Calculations on LuScB2O6 (R-3) (+1% uniaxial strain along [0001], other dimensions held) with HSE06 yield a calculated smallest direct gap of 6.545 eV, a strain-induced change in total energy of 0.642 meV/atom and a σ (uniaxial, tension positive) of 1.917 GPa.